DFT results

## B interstitial at the coincidence-site-lattice interface between B20 CoSi(001) and Ti-terminated TiN(111), one solute atom per 1.15 nm², with TiN strained 1.5% and -2.4% to fit a 6:15 surface-cell match at 0° rotation
PBEsol results
remark: not checked against measurements; an idealized interface, with no sites tried inside the TiN; the interface was relaxed in a higher electronic state
ΔE$_{seg}$ for the preferred segregation site, vs an interstitial site in bulk CoSi (<0 = bound): -2.84 eV